Calculated properties

According to rev-vdW-DF2, a 3-layer stack of MoSe2 in AbA BcB CaC stacking (sites lettered from the bottom, anions in capitals, doped by two symmetric gates, carriers at 300 K, atoms held fixed) (remark: not checked against measurements) has a share of the carriers on layer 1 from the bottom with 0.3×10¹³ holes per cm² of 0.14, a share of the carriers on layer 2 from the bottom with 0.3×10¹³ holes per cm² of 0.58, a share of the carriers on layer 3 from the bottom with 0.3×10¹³ holes per cm² of 0.28, a share of the carriers on layer 1 from the bottom with 0.3×10¹³ electrons per cm² of 0.38, a share of the carriers on layer 2 from the bottom with 0.3×10¹³ electrons per cm² of 0.46 and a share of the carriers on layer 3 from the bottom with 0.3×10¹³ electrons per cm² of 0.17. At the r2SCAN+rVV10 level, a 3-layer stack of WSe2 in AbA CaC AbA stacking (sites lettered from the bottom, anions in capitals, doped by two symmetric gates, carriers at 300 K, atoms held fixed) (remark: not checked against measurements) shows a share of the carriers on layer 1 from the bottom with 0.3×10¹³ holes per cm² of 0.22, a share of the carriers on layer 2 from the bottom with 0.3×10¹³ holes per cm² of 0.55, a share of the carriers on layer 3 from the bottom with 0.3×10¹³ holes per cm² of 0.22, a share of the carriers on layer 1 from the bottom with 0.3×10¹³ electrons per cm² of 0.23, a share of the carriers on layer 2 from the bottom with 0.3×10¹³ electrons per cm² of 0.54 and a share of the carriers on layer 3 from the bottom with 0.3×10¹³ electrons per cm² of 0.23. According to rev-vdW-DF2 with spin-orbit coupling, 3L-MoS$_{2}$ in the AbA/BcB/CaC configuration (site letters run upward, cations lowercase and anions uppercase, doped between two symmetric gate electrodes, Fermi statistics at 300 K, nuclei fixed) (remark: not checked against measurements) has a share of the carriers on layer 1 from the bottom with 0.3×10¹³ holes per cm² of 0.15, a share of the carriers on layer 2 from the bottom with 0.3×10¹³ holes per cm² of 0.57, a share of the carriers on layer 3 from the bottom with 0.3×10¹³ holes per cm² of 0.28, a share of the carriers on layer 1 from the bottom with 0.3×10¹³ electrons per cm² of 0.42, a share of the carriers on layer 2 from the bottom with 0.3×10¹³ electrons per cm² of 0.43 and a share of the carriers on layer 3 from the bottom with 0.3×10¹³ electrons per cm² of 0.15. At the rev-vdW-DF2 with spin-orbit coupling level, 3-layer WS$_{2}$ with AbA CaC AbA stacking (site letters run upward, cations lowercase and anions uppercase, doped between two symmetric gate electrodes, Fermi statistics at 300 K, nuclei fixed) (remark: not checked against measurements) shows a share of the carriers on layer 1 from the bottom with 0.3×10¹³ holes per cm² of 0.23, a share of the carriers on layer 2 from the bottom with 0.3×10¹³ holes per cm² of 0.55, a share of the carriers on layer 3 from the bottom with 0.3×10¹³ holes per cm² of 0.23, a share of the carriers on layer 1 from the bottom with 0.3×10¹³ electrons per cm² of 0.22, a share of the carriers on layer 2 from the bottom with 0.3×10¹³ electrons per cm² of 0.55 and a share of the carriers on layer 3 from the bottom with 0.3×10¹³ electrons per cm² of 0.22.